Simulation summary

Within r2SCAN, the (001) facet of Sr5Zn2 (C2/c, monoclinic) (film 8.1 angstroms in thickness) is found to have an E_vac − E_F of 2.6 eV. Within r2SCAN+rVV10, the (001) facet of TiMnSb (P4/nmm, tetragonal) (film 18.1 angstroms in thickness) is found to have an E_vac − E_F of 3.6 eV. The (100) facet of Rh2Ge (Pnma, orthorhombic) (film 5.4 angstroms in thickness) was studied in r2SCAN+SOC, where its E_vac − E_F equals 4.8 eV. Within HSE06, the (100) facet of MnPt7Ge2 (I4/mmm, tetragonal) (film 3.9 angstroms in thickness) is found to have an E_vac − E_F of 4.9 eV. The (11-20) facet of LaCo2 (P6/mmm, hexagonal) (film 5.8 angstroms in thickness) was studied in AM05, where its E_vac − E_F equals 2.8 eV. The (11-20) facet of Sc2ZrN2 (R-3m, rhombohedral) (film 11.2 angstroms in thickness) was studied in HSE06, where its E_vac − E_F equals 3.1 eV. The (11-20) facet of MgSc4AgZn2 (R-3m, rhombohedral) (film 7.2 angstroms in thickness) was studied in r2SCAN+SOC, where its E_vac − E_F equals 3.9 eV. Within mBEEF, the (110) facet of Y2ZrAs3 (I4/mmm, tetragonal) (film 11.2 angstroms in thickness) is found to have an E_vac − E_F of 3.6 eV. Within BEEF-vdW, the (100) facet of ScPd2In7 (I4/mmm, tetragonal) (film 9.0 angstroms in thickness) is found to have an E_vac − E_F of 4.5 eV. Within r2SCAN+SOC, the (001) facet of BaPtAl2 (Cmcm, orthorhombic) (film 3.7 angstroms in thickness) is found to have an E_vac − E_F of 3.3 eV. An As-for-Se substitution (As_Se) (next to 1 Hf and 2 Ti) in a sheet of Hf2Ti2VSe10 (dopant: As, 10%) was studied in rMS-RPBEl (remark: doubtful), where its E_vac − E_F equals 5.2 eV. The (110) facet of WMnFeAl (F-43m, cubic) (film 4.1 angstroms in thickness) was studied in SOGGA, where its E_vac − E_F equals 4.8 eV. Within mBEEF, the (100) facet of MgPtPd4 (Cmmm, orthorhombic) (film 7.8 angstroms in thickness) is found to have an E_vac − E_F of 4.8 eV. The (11-20) facet of NbPtCu (P-6m2, hexagonal) (film 8.6 angstroms in thickness) was studied in BEEF-vdW, where its E_vac − E_F equals 4.9 eV. Within r2SCAN, the (110) facet of MnRhNiAl (F-43m, cubic) (film 4.1 angstroms in thickness) is found to have an E_vac − E_F of 4.6 eV. Re substituting for Mo (site 2 of 2) in a sheet of Nb2WMo2S10 (1 in 4) was studied in r2SCAN+D3(BJ)-ATM, where its E_vac − E_F equals 6.0 eV. Within r2SCAN+rVV10, the (10-10) facet of ScTi2Zn6 (P6/mmm, hexagonal) (film 12.7 angstroms in thickness) is found to have an E_vac − E_F of 4.7 eV. The (100) facet of Ir2Pt (I4/mmm, tetragonal) (film 5.5 angstroms in thickness) was studied in HSE06, where its E_vac − E_F equals 5.2 eV. The (10-10) facet of Fe7GaAl4 (P-3m1, trigonal) (film 3.5 angstroms in thickness) was studied in HISS, where its E_vac − E_F equals 4.1 eV. The (10-11) facet of FeNi6 (R-3, rhombohedral) (film 12.3 angstroms in thickness) was studied in r2SCAN+rVV10, where its E_vac − E_F equals 4.4 eV. Within WC, the (100) facet of CaZn3Ga (I4mm, tetragonal) (film 6.3 angstroms in thickness) is found to have an E_vac − E_F of 3.4 eV. The (10-10) surface of Cu2Sb3 (R-3c) (8.1 Å film) was studied in HSE06 (remark: doubtful: the cells may differ in a second way, such as a distortion that only some of them made, so their differences needn't come from the stated change), where its E_vac − E_F equals 4.6 eV. Within HSE06, the (0001) surface of Au2Sb (P63/mmc) (8.6 Å film) (remark: doubtful) is found to have an E_vac − E_F of 4.5 eV. Within PBEsol, the (010) facet of TaVWSi6 (Fmm2, orthorhombic) (film 4.0 angstroms in thickness) is found to have an E_vac − E_F of 4.4 eV. Within PBEsol, the (10-10) facet of PtCu2 (P-3m1, trigonal) (film 6.9 angstroms in thickness) is found to have an E_vac − E_F of 5.1 eV. The (110) surface of MgRuCoSi (F-43m) (12.3 Å film) was studied in r2SCAN+rVV10, where its E_vac − E_F equals 4.3 eV. Within r2SCAN, the (10-10) facet of Ti5Ni7 (P-3m1, trigonal) (film 8.2 angstroms in thickness) is found to have an E_vac − E_F of 4.2 eV. Within PBEsol, the (100) facet of LaRhPdIn2 (P4/nmm, tetragonal) (film 9.1 angstroms in thickness) is found to have an E_vac − E_F of 3.8 eV. Within HSE06, the (100) facet of Y2ScGe2 (P4/mbm, tetragonal) (film 7.3 angstroms in thickness) is found to have an E_vac − E_F of 3.1 eV. Within r2SCAN, the (11-20) facet of Y2PtTe (R-3m, rhombohedral) (film 8.2 angstroms in thickness) is found to have an E_vac − E_F of 3.4 eV. Within mBEEF, the (110) surface of MgPtIn (F-43m) (6.7 Å film) is found to have an E_vac − E_F of 4.1 eV. The (11-20) surface of ZrNbAlC (P-3m1) (8.0 Å film) was studied in HSE06, where its E_vac − E_F equals 3.1 eV.